Computed values

In5N4As in Imm2, #44, (1 0 0) surface plane, 5.5 Å slab
functional: PBE
average nearest-neighbor distance: 2.180 Å
vertical distance between the film's topmost and bottommost nuclei: 4.938 Å
shortest interatomic distance: 2.099 Å

TiRhCoAl intermetallic in P4mm, #99, (1 1 0) surface plane, 8.5 Å slab
functional: PBEsol
average nearest-neighbor distance: 2.463 Å
vertical distance between the film's topmost and bottommost nuclei: 6.590 Å
shortest interatomic distance: 2.319 Å

molybdenum phosphide (MoP2) in Cmc2_1, #36, (0 1 0) surface plane, 16.7 Å slab
functional: r2SCAN
average nearest-neighbor distance: 2.265 Å
vertical distance between the film's topmost and bottommost nuclei: 15.67 Å
shortest interatomic distance: 2.140 Å

titanium niobium oxide (TiNbO4) in Cmmm, #65, (1 0 0) surface plane, 6.6 Å slab
functional: PBEsol
average nearest-neighbor distance: 1.895 Å
vertical distance between the film's topmost and bottommost nuclei: 6.219 Å
shortest interatomic distance: 1.806 Å

rock-salt ZrN in Fm-3m, (001) surface, 9.2 Å film
functional: PBE
average nearest-neighbor distance: 2.220 Å
vertical distance between the film's topmost and bottommost nuclei: 6.966 Å
shortest interatomic distance: 2.141 Å

Sn4Se5S3, sheet
functional: PBE
average nearest-neighbor distance: 2.663 Å
thickness t measured between outermost atomic centres: 3.241 Å
lattice parameter a: 7.614 Å
lattice constant b: 13.17 Å
mean interatomic distance between selenium and its 3 nearest neighbouring atoms: 2.730 Å
mean interatomic distance between sulfur and its 3 nearest neighbouring atoms: 2.623 Å

ordered Hf0.5Ti0.5GeSi in F222, #22, (1 1 0) surface plane, 10.9 Å slab
functional: PBE
average nearest-neighbor distance: 2.604 Å
vertical distance between the film's topmost and bottommost nuclei: 10.44 Å
shortest interatomic distance: 2.555 Å

tin telluride (Sn3Te2) in P2_1/m, #11, (0 1 0) surface plane, 6.0 Å slab
functional: PBE
average nearest-neighbor distance: 2.937 Å
vertical distance between the film's topmost and bottommost nuclei: 4.251 Å
shortest interatomic distance: 2.888 Å

corundum-type In2O3, (10-11) surface plane, 9.1 Å slab
functional: PBEsol
average nearest-neighbor distance: 2.066 Å
vertical distance between the film's topmost and bottommost nuclei: 8.719 Å
shortest interatomic distance: 1.987 Å

MoCo in P4/mmm, (101) surface, 8.5 Å film
functional: PBEsol
average nearest-neighbor distance: 2.501 Å
vertical distance between the film's topmost and bottommost nuclei: 6.250 Å
shortest interatomic distance: 2.481 Å

ordered Ta0.5Nb0.5P2 in Cm, #8, (0 1 0) surface plane, 8.1 Å slab
functional: PBEsol
average nearest-neighbor distance: 2.395 Å
vertical distance between the film's topmost and bottommost nuclei: 6.559 Å
shortest interatomic distance: 2.166 Å

V2NbTa2C5 in Immm, (001) surface, 15.3 Å film
functional: PBEsol
average nearest-neighbor distance: 2.131 Å
vertical distance between the film's topmost and bottommost nuclei: 13.74 Å
shortest interatomic distance: 2.050 Å

strontium hafnium ruthenium oxide (Sr2HfRuO6) in I4/m, #87, (1 0 0) surface plane, 8.4 Å slab
functional: PBEsol
average nearest-neighbor distance: 2.053 Å
vertical distance between the film's topmost and bottommost nuclei: 7.670 Å
shortest interatomic distance: 1.816 Å

Cu2NiSn in Ama2, (100) surface, 8.6 Å film
functional: PBE
average nearest-neighbor distance: 2.589 Å
vertical distance between the film's topmost and bottommost nuclei: 6.970 Å
shortest interatomic distance: 2.532 Å

vanadium nickel silicide (VNiSi) in F-43m, #216, (1 1 0) surface plane, 7.7 Å slab
functional: PBEsol
average nearest-neighbor distance: 2.300 Å
vertical distance between the film's topmost and bottommost nuclei: 5.909 Å
shortest interatomic distance: 2.255 Å

CrWGe2Si2 in Amm2, #38, (0 1 0) surface plane, 9.1 Å slab
functional: PBE
remark: doubtful
average nearest-neighbor distance: 2.520 Å
vertical distance between the film's topmost and bottommost nuclei: 7.311 Å
shortest interatomic distance: 2.427 Å

A-type Sc2O3, (0001) surface plane, 16.6 Å slab
functional: PBEsol
average nearest-neighbor distance: 2.098 Å
vertical distance between the film's topmost and bottommost nuclei: 15.15 Å
shortest interatomic distance: 2.021 Å

ordered CoGe0.5Si0.5 in P2_1, #4, (0 0 1) surface plane, 17.9 Å slab
functional: r2SCAN
average nearest-neighbor distance: 2.297 Å
vertical distance between the film's topmost and bottommost nuclei: 17.28 Å
shortest interatomic distance: 2.204 Å

tetragonal TlInSe2 in I4/mcm, (101) surface, 7.8 Å film
functional: PBEsol
average nearest-neighbor distance: 2.680 Å
vertical distance between the film's topmost and bottommost nuclei: 6.110 Å
shortest interatomic distance: 2.436 Å

NbTaCN in R3m, #160, (11-20) surface plane, 7.8 Å slab
functional: PBEsol
average nearest-neighbor distance: 2.093 Å
vertical distance between the film's topmost and bottommost nuclei: 6.332 Å
shortest interatomic distance: 2.055 Å

HfGeO4 in I4_1/a, #88, (0 0 1) surface plane, 8.0 Å slab
functional: PBE
average nearest-neighbor distance: 1.850 Å
vertical distance between the film's topmost and bottommost nuclei: 7.115 Å
shortest interatomic distance: 1.798 Å

gallium aluminum nitride (Ga5AlN6) in P31m, #157, (10-10) surface plane, 14.3 Å slab
functional: PBEsol
average nearest-neighbor distance: 1.897 Å
vertical distance between the film's topmost and bottommost nuclei: 12.75 Å
shortest interatomic distance: 1.831 Å

TaRuCoAl intermetallic in P4mm, #99, (1 1 0) surface plane, 6.6 Å slab
functional: PBE
average nearest-neighbor distance: 2.546 Å
vertical distance between the film's topmost and bottommost nuclei: 4.606 Å
shortest interatomic distance: 2.428 Å

CdPbSSe in P6_3mc, #186, (10-10) surface plane, 3.6 Å slab
functional: r2SCAN
average nearest-neighbor distance: 2.610 Å
vertical distance between the film's topmost and bottommost nuclei: 1.322 Å
shortest interatomic distance: 2.507 Å